1. non-crystalline In–Ga–Zn oxide with [In]:[Ga]:[Zn] = 1:1:2, O atom (bonded to 1 In, 1 Ga and 1 Zn; 3.08 Å from the defect) at interstitial H (charge -1; as a hydroxyl; nearest metals Zn at 2.4 Å, Zn at 2.4 Å, Zn at 2.5 Å, Zn at 2.8 Å and In at 2.9 Å): HSE06 on r²SCAN geometries (remark: such values missed their lab check; a learned potential made the glass; it may ionize in a larger cell; metals trap two of the electrons, and in HSE06 such forms are almost never as stable as charge +1; includes a lasting rearrangement of the glass) nuclear quadrupole coupling constant C_Q of ¹⁷O 5.25 MHz
2. α-GeTe, N dopant on a Te site: r²SCAN+rVV10 with HSE06 band edges (remark: spin-orbit coupling matters here, and is left out; this method missed its lab check) (3-/1-) CTL above the VBM 0.37 eV, (3-/1-) CTL below the CBM 0.35 eV
3. α-Al2O3 (R-3c), Zn on Al's site next to Zr on Al's site, in its lowest form at each charge: HSEsol (remark: not checked against measurements) defect relaxation volume in charge state +1 at EF = E_VBM 15.4 Å3, defect relaxation volume in charge state +1 at EF = E_CBM 23.3 Å3
4. α-cristobalite SiO2(101) with a single-silanol density of 4.9 nm⁻², band of the Si-O stretch of OH bonded to Si (mixed with the bend of OH bonded to Si; motion of the slab's own bonds; 6 modes per cell) at the reacting site before the step O-H* + Mo(NMe2)4 → O-Mo(NMe2)3* + HNMe2, 1.6 nm² per periodic cell: r²SCAN+rVV10 (remark: such values missed their lab check in r2SCAN+rVV10) harmonic vibrational frequency of the band's lowest mode 890 1/cm, harmonic vibrational frequency of the band's highest mode 956 1/cm, harmonic frequency ω seen with the IR field perpendicular to the surface plane 921 1/cm, harmonic frequency for in-plane polarization 913 1/cm
5. clean adatom-covered Si(111)-(2×2) surface, reaction PH2C(CH3)3(g) → PHC(CH3)3* + H* (dissociative adsorption; PHC(CH3)3 goes to the Si rest atom and H to the Si adatom) at an adatom and the nearest rest atom (bare Si and bare Si), in-plane supercell area 1.54 nm²: HSE06-D3(BJ)//r²SCAN+rVV10 (remark: not checked against measurements; the path was followed in a higher electronic state; the surface has already gained unpaired spins) adsorption energy before reaction (negative if bound) -1.50 eV
6. CH3OH(a) → CH3O(a) + H(a) on the Rh(111) surface with a preadsorbed oxygen density of 11.9 atoms/nm², slab cell with a surface area of 1.01 nm²: harmonic transition-state theory on rev-vdW-DF2 (remark: this method missed its lab check on clean surfaces' barriers) log₁₀ of the forward rate constant kf (s⁻¹) at 200 °C -0.1, log₁₀ of the forward rate constant kf (s⁻¹) at 300 °C 2.2, log₁₀ of the forward rate constant kf (s⁻¹) at 400 °C 3.8, log₁₀(k_−1/s⁻¹), reverse step, per site with θ = 1 for each reacting adsorbate, T = 300 °C 11.2, log₁₀ of the reaction probability per gas-surface collision at 300 °C, without blocking by the layer -8.3
7. tetragonal TaAl3 (I4/mmm), D0₂₂, equal biaxial tensile strain within the (001) plane, zero stress along the plane normal: r2SCAN dilatation (V − V0)/V0 at ε_biaxial = 12% 18.0 %, dilatation (V − V0)/V0 at ε_biaxial = 14% 20.1 %, dilatation (V − V0)/V0 at ε_biaxial = 15% 20.2 %, dilatation (V − V0)/V0 at ε_biaxial = 16% 20.0 %
8. monoclinic HfO2 (P21/c), defect pair of a Nb dopant on a Hf site and a C dopant on an O site, charge -2, spin 1/2, on the O site with 4 Hf at a mean 2.20 Å, about C1 symmetry, nucleus: Nb with 1 C at 1.99 Å and 6 O at 2.10 to 2.36 Å, part of the defect and with the most spin: PBEsol on HSE06 geometries (remark: transition-metal guests' couplings missed their lab check; the orbital term is left out, and may be large) axial part (A∥ − A_iso)/2 of the niobium-93 hyperfine tensor -77.6 MHz